At the transition-state theory on r²SCAN+rVV10 level, H2O adsorbed on a full inhibitor layer of trichloro(propyl)silane (bound by Si(nPr)Cl3 + H* → SiC3H7Cl2* + HCl; 2.6 per nm²) on a-Si3N4 with 4.3 NH2/nm² and 4.3 NH/nm² (surface cell area 1.16 nm², p = 10 Pa) (remark: this method missed its lab check on layers' densities and losses; one patch of a glass that a learned potential made; the slab has a lower form) shows a log10 of the equilibrium fractional coverage by the intact molecule, ignoring reactions (250 °C) of -7.7.
At the PBE0-D3(BJ)//ωB97X-D3(BJ) level, gaseous InHI2 (name: hydridodiiodoindium) (remark: not checked against measurements) shows a vertical ionization energy of 9.20 eV, an adiabatic ionization energy of 8.95 eV and an adiabatic electron affinity of 1.86 eV.
According to DD-PBE0 on HSE06 geometries, C on Si's site next to Zn on Si's site in diamond cubic Si in Fd-3m (charge 0, spin 1, about C3v symmetry, nucleus: C with 3 Si at 1.95 Å and 1 Zn at 2.08 Å, part of the defect, 4.04 Å from the atom with the most spin) has an isotropic ¹³C hyperfine coupling a of -2.70 MHz, an axial ¹³C hyperfine coupling b (A∥ = a + 2b) of -0.71 MHz and a net spin on the atom (in its Voronoi cell) of 0.016 electrons.
According to optB88-vdW//rev-vdW-DF2, the reaction 7/2 [Al(N(CH3)2)3]2(g) + TiF4(g) → Al3Ti(s) + 4 Al(N(CH3)2)2F(g) + 13 CH3NCH2(g) + 13/2 H2(g) (remark: this method missed its lab check, putting depositions too far uphill) has an electronic reaction energy of 25.24 eV, a reaction free energy with each gas at 1 bar (200 °C) of 8.00 eV, a reaction free energy with each gas at 1 bar (300 °C) of 4.93 eV and a reaction free energy with each gas at 1 bar (400 °C) of 1.85 eV.
At the optB88-vdW//r²SCAN+rVV10 level, HfI4 adsorbed on a full inhibitor layer of bis(dimethylamino)dimethylsilane (bound by SiMe2(NMe2)2 → SiC6H17N2* + ½ H2; 1.9 per nm²) on bare (0001) face of ruthenium (A = 1.57 nm² per cell) (remark: not checked against measurements; it binds more strongly between the inhibitors) shows a molecular adsorption energy (negative if bound) of -0.62 eV.
According to rev-vdW-DF2, the band of the Si-O stretch of O bonded to Ru and Si (mixed with the motion of the slab's own bonds; one mode per cell) at the reacting site after the step O-H* + RuCp2 → O-Ru(C5H5)* + CpH on α-cristobalite SiO2(101) slab bearing 4.9 single silanols (≡Si-OH) per square nanometer of surface (in-plane cell area of 1.6 nm²) (remark: the product may have lower forms) has a mean length of the stretching bonds of 1.605 Å.
According to ωB97M-V/SMD//B3LYP-D4, Si–Si bond cleavage in the silicon cluster model Si(OH)3-SiH3 by HF and acetic acid in aqueous solution (3 additional explicit water molecules, 1 M preassociated etchant, associative pathway) (remark: this method missed its lab check) has a Gibbs energy of the reactant complex relative to the separated reactants (25 °C) of 16.5 kJ/mol, a Gibbs energy of the first transition state relative to the separated reactants (Si-F forms, 25 °C) of 52.0 kJ/mol, a Gibbs energy of the intermediate relative to the separated reactants (adduct, 25 °C) of 38.9 kJ/mol, a Gibbs energy of the second transition state relative to the separated reactants (Si-Si breaks and H transfer, 25 °C) of 68.1 kJ/mol and a Gibbs energy of the product complex relative to the separated reactants (25 °C) of -120.6 kJ/mol.
At the LAK on r²SCAN geometries level, an In atom (bonded to 5 O; to 6 O without the defect; 2.94 Å from the defect) at interstitial H (charge -1; as a hydroxyl; nearest metals Ga at 2.2 Å, Zn at 2.4 Å, Ga at 2.4 Å, In at 2.9 Å and Ga at 3.0 Å) in InGaZnO4 with an amorphous structure (remark: such values missed their lab check, which had only other elements; a learned potential made the glass; metals trap two of the electrons, and in HSE06 such forms are almost never as stable as charge +1; includes a lasting rearrangement of the glass) shows a quadrupole coupling C_Q of ¹¹⁵In of -184 MHz.
At the PBEsol + transition-state theory with r²SCAN vibrations level, Ni2Si in Pnma (0.2 at.% excess Ni) (remark: the same calculation in r2SCAN missed its lab check on diffusion in compounds; a lower path may exist) shows a Arrhenius activation energy at 300 °C of the net-transport (not tracer) diffusivity of Ni (along a) of 2.60 eV, a log10 of the net-transport (not tracer) diffusivity of Ni in cm²/s at 100 °C (along a) of -36.3, a log10 of the net-transport (not tracer) diffusivity of Ni in cm²/s at 300 °C (along a) of -24.1 and a log10 of the net-transport (not tracer) diffusivity of Ni in cm²/s at 400 °C (along a) of -20.7.
According to r2SCAN, an N-vacancy center plus extra F in the near-interface region of the Si3N4/Si(001) structure (in the silicon, 0.1 Å away from interface 1) (remark: one site in one model; not checked against measurements) has a passivation reaction energy (negative if exothermic) exchanging atoms with F2 molecules (Fermi level at mid-gap of Si) of -5.06 eV and a passivation reaction energy (negative if exothermic) from HF, releasing 1/2 H2 (Fermi level at mid-gap of Si) of -2.24 eV.
At the HSE06 level, an O vacancy near the interface of amorphous Al2O3 on amorphous In3GaZn2O8 (1.4 Å into the amorphous Al2O3 from interface 2, at a site bonded to 3 Al, Fermi level at the VBM of amorphous In3GaZn2O8, against O2 molecules) (remark: one site in one model; includes a wider rearrangement of the stack; not checked against measurements) shows a formation energy (charge 0) of 5.98 eV.
According to LDA on r²SCAN+rVV10 geometries, the (10-10) 180° domain wall in wurtzite Al0.833Sc0.083Ga0.083N (IDB*-type inversion domain wall (zigzag), one random occupation of a 216-site cell) (remark: not checked against measurements) has a wall energy of 242 mJ/m² and a mean barrier for the wall to move one step, held flat of 502 mJ/m².
According to r²SCAN-D4//ωB97X-D3(BJ), the gas-phase dissociation Ni(C2Me2)(CO)3 → Ni(CO)3 + MeC≡CMe (C2Me2: 2-butyne) (remark: not checked against measurements) has a bond dissociation energy at 0 K of 0.79 eV.
At the r²SCAN+rVV10 level, a substrate-free HfO2 film with a thickness of 8 cation layers, cut parallel to the (110) plane of the polar Pca21 crystal (polar axis ∥ c, double-sided H2O adsorption at 2 per 36 Å² per face) (remark: not checked against measurements) shows a surface stress along the cell's 5.04 Å edge (positive if tensile) of -1.31 N/m, a surface stress perpendicular to the cell's 5.04 Å edge (positive if tensile) of -1.06 N/m and a magnitude of the shear surface stress along the cell's 5.04 Å edge of 0.00 N/m.
According to PBE0-D3(BJ)//ωB97X-D3(BJ), the reactant complex of the gas-phase ligand exchange AlCl3 + SiH3N(CH3)2 → Al(N(CH3)2)Cl2 + SiH3Cl (singlet) (remark: not checked against measurements) has an enthalpy at 298 K relative to the separated reactants of -155.6 kJ/mol.
At the HSE06 on r²SCAN geometries level, an In atom (bonded to 5 O; 3.95 Å from the defect) at interstitial H (charge -1; as a hydroxyl; nearest metals In at 2.5 Å, In at 2.6 Å, In at 2.6 Å, In at 2.7 Å and Zn at 3.4 Å) in a-InGaZnO (In:Ga:Zn = 5:1:3) (remark: such values missed their lab check, which had only other elements; a learned potential made the glass; it may ionize in a larger cell; metals trap two of the electrons, and in HSE06 such forms are almost never as stable as charge +1; includes a lasting rearrangement of the glass; the sign means little, as η is near 1) shows a quadrupole coupling C_Q of ¹¹⁵In of 251 MHz.